We ran r2SCAN on O₈Pa₂Pb₃ (space group #123) and found that its formation energy from the elements is -2.64 eV/atom.
When Co₂GeLi₂S₅ (space group #5) is calculated with PBEsol, the formation energy from the elements is -0.61 eV/atom.